At the PET-OMAD-S (machine-learned potential) level, TiVC2 [R-3m] (ε_biax = +2% in the (11-20) plane, all other strains zero) shows an energy difference ΔE with respect to the unstrained lattice of 13.13 meV per atom and an average of the two in-plane principal stresses (tension taken as positive) of 11.12 GPa.

At the LDA level, rock salt LaN [Fm-3m] ([110], [001] shear strain component = +3%) shows an energy difference ΔE with respect to the unstrained lattice of 3.763 meV per atom and a shear stress σ_s of 2.235 GPa.

According to r2SCAN+D3(BJ)-ATM, MgHfSi2O7 [C2] (+2.4% biaxial strain in the (010) plane, other dimensions held) has an energy difference ΔE with respect to the unstrained lattice of 14.54 meV per atom and an average of the two in-plane principal stresses (tension taken as positive) of 8.037 GPa.

According to PBE, rock salt NaBr (ε_biax = +2.4% in the (001) plane, all other strains zero) has an energy difference ΔE with respect to the unstrained lattice of 3.308 meV per atom and an average of the two in-plane principal stresses (tension taken as positive) of 1.009 GPa.

According to r2SCAN, Pb3CdSn2S6 [Cmmm] (-1.5% biaxial strain in the (100) plane) has an energy difference ΔE with respect to the unstrained lattice of 5.688 meV per atom and an average of the two in-plane principal stresses (tension taken as positive) of -2.422 GPa.

According to SevenNet-l3i5 (machine-learned potential), cotunnite (PbCl2) [Pnma] (-0.8% uniaxial strain along [100]) has an energy difference ΔE with respect to the unstrained lattice of 0.122 meV per atom and an axial stress under uniaxial loading (tensile positive) of -0.171 GPa.

According to MACE-MPA-0 (machine-learned potential), NbCo [Pm-3m] (+0.5% uniaxial strain along [111]) has an energy difference ΔE with respect to the unstrained lattice of 0.116 meV per atom and an axial stress under uniaxial loading (tensile positive) of 0.516 GPa.

At the PET-OMAD-S (machine-learned potential) level, Mg2AsBr [R-3m] (-0.5% biaxial strain in the (10-10) plane) shows an energy difference ΔE with respect to the unstrained lattice of 0.306 meV per atom and an average of the two in-plane principal stresses (tension taken as positive) of -0.403 GPa.

According to SevenNet-0 (machine-learned potential), Ge2HfN4 [Cc] (+1.5% isotropic strain within the (100) plane) has an energy difference ΔE with respect to the unstrained lattice of 4.992 meV per atom and an average of the two in-plane principal stresses (tension taken as positive) of 4.307 GPa.

At the GFN1-xTB (tight binding) level, a sheet of WMoSe4 (+1.5% biaxial strain in its plane) shows an energy difference ΔE with respect to the unstrained lattice of 4.712 meV per atom and a mean in-plane stress (σ_xx + σ_yy)/2 (negative in compression) of 1.536 N/m.

According to revTPSS, Ba2BiTaO6 [R-3] (+2% isotropic strain within the (0001) plane) has an energy difference ΔE with respect to the unstrained lattice of 8.657 meV per atom and an average of the two in-plane principal stresses (tension taken as positive) of 4.487 GPa.

According to MACE-MPA-0 (machine-learned potential), Dion–Jacobson layered perovskite CsLaNb2O7 (+1.5% uniaxial deformation along [001]) has an energy difference ΔE with respect to the unstrained lattice of 0.761 meV per atom and an axial stress under uniaxial loading (tensile positive) of 0.955 GPa.

According to SevenNet-0 (machine-learned potential), BaPbSn2O6 [P4/mmm] (+0.8% isotropic strain within the (001) plane) has an energy difference ΔE with respect to the unstrained lattice of 1.651 meV per atom and an average of the two in-plane principal stresses (tension taken as positive) of 2.256 GPa.

According to PBE, β-Si3N4 [P63/m] (+1% isotropic strain within the (0001) plane) has an energy difference ΔE with respect to the unstrained lattice of 3.612 meV per atom and an average of the two in-plane principal stresses (tension taken as positive) of 5.372 GPa.

According to PBEsol, La2AlNiO6 [P4/mmm] (+0.5% isotropic strain within the (001) plane) has an energy difference ΔE with respect to the unstrained lattice of 0.611 meV per atom and an average of the two in-plane principal stresses (tension taken as positive) of 2.095 GPa.

At the LDA level, NiO [P42/mmc] (+1% uniaxial deformation along [100]) shows an energy difference ΔE with respect to the unstrained lattice of 0.687 meV per atom and an axial stress under uniaxial loading (tensile positive) of 2.387 GPa.

At the PET-OMat-S+D3(BJ) (machine-learned potential) level, β-Ge3N4 [P63/m] (-0.75% uniaxial strain along [1-100]) shows an energy difference ΔE with respect to the unstrained lattice of 0.450 meV per atom and an axial stress under uniaxial loading (tensile positive) of -1.552 GPa.

At the MACE-MPA-0 (machine-learned potential) level, ZnGeSi2N4 [I-4] (-1% uniaxial deformation along [001]) shows an energy difference ΔE with respect to the unstrained lattice of 0.319 meV per atom and an axial stress under uniaxial loading (tensile positive) of -0.876 GPa.

According to MACE-MPA-0 (machine-learned potential), RbGaH4 [I-4m2] ([001], [110] shear strain component = +1.5%) has an energy difference ΔE with respect to the unstrained lattice of -0.347 meV per atom and a shear stress σ_s of -0.345 GPa.

According to MACE-MPA-0 (machine-learned potential), ordered Sn0.3Ge0.6Si0.1 [R3m] (-0.5% isotropic strain within the (0001) plane) has an energy difference ΔE with respect to the unstrained lattice of 0.456 meV per atom and an average of the two in-plane principal stresses (tension taken as positive) of -0.562 GPa.

At the PBE level, Ba2ZrTiO6 [P4/mmm] (-0.8% isotropic strain within the (110) plane) shows an energy difference ΔE with respect to the unstrained lattice of 1.928 meV per atom and an average of the two in-plane principal stresses (tension taken as positive) of -2.628 GPa.

At the LDA level, ordered Sn0.5Ge0.1Si0.4 [Imm2] (-2% isotropic strain within the (001) plane) shows an energy difference ΔE with respect to the unstrained lattice of 7.514 meV per atom and an average of the two in-plane principal stresses (tension taken as positive) of -2.257 GPa.

According to PBE, Cd2Hg3Se2Te3 [Imm2] (-3% isotropic strain within the (001) plane) has an energy difference ΔE with respect to the unstrained lattice of 7.762 meV per atom and an average of the two in-plane principal stresses (tension taken as positive) of -1.212 GPa.

At the PET-OMAD-S (machine-learned potential) level, In4NPAs2 [Cm] (ε_biax = +2.4% in the (001) plane, all other strains zero) shows an energy difference ΔE with respect to the unstrained lattice of 12.21 meV per atom and an average of the two in-plane principal stresses (tension taken as positive) of 3.234 GPa.

According to PBE+D3(BJ), ordered ZnS0.5Se0.5 [Pmn21] (+0.8% isotropic strain within the (010) plane) has an energy difference ΔE with respect to the unstrained lattice of 0.976 meV per atom and an average of the two in-plane principal stresses (tension taken as positive) of 0.956 GPa.

At the GFN1-xTB (tight binding) level, ordered In0.75Al0.25N [C2/m] (+2% uniaxial deformation along [001]) shows an energy difference ΔE with respect to the unstrained lattice of 4.221 meV per atom and an axial stress under uniaxial loading (tensile positive) of 4.424 GPa.

At the PBE level, Sr2AlTaO6 [P4/mmm] ([001], [100] shear strain component = +3.6%) shows an energy difference ΔE with respect to the unstrained lattice of 5.477 meV per atom and a shear stress σ_s of 3.935 GPa.

According to SevenNet-0 (machine-learned potential), TiSiO4 [P2] (+0.75% uniaxial deformation along [010]) has an energy difference ΔE with respect to the unstrained lattice of 0.187 meV per atom and an axial stress under uniaxial loading (tensile positive) of 0.477 GPa.

According to SevenNet-0 (machine-learned potential), CaHgOS [P63mc] (ε_biax = +1.6% in the (0001) plane, all other strains zero) has an energy difference ΔE with respect to the unstrained lattice of 4.853 meV per atom and an average of the two in-plane principal stresses (tension taken as positive) of 2.275 GPa.

At the PBE level, α-GaPO4 [P3121] (-1.5% biaxial strain in the (0001) plane) shows an energy difference ΔE with respect to the unstrained lattice of 1.823 meV per atom and an average of the two in-plane principal stresses (tension taken as positive) of -1.097 GPa.

At the PET-OMat-S (machine-learned potential) level, GeSi6C [Pm] (+2% isotropic strain within the (010) plane) shows an energy difference ΔE with respect to the unstrained lattice of 9.378 meV per atom and an average of the two in-plane principal stresses (tension taken as positive) of 4.084 GPa.

According to PET-MAD-S 1.6 (machine-learned potential), HfO2 [Pca21] (+1% biaxial strain in the (001) plane) has an energy difference ΔE with respect to the unstrained lattice of 3.219 meV per atom and an average of the two in-plane principal stresses (tension taken as positive) of 4.521 GPa.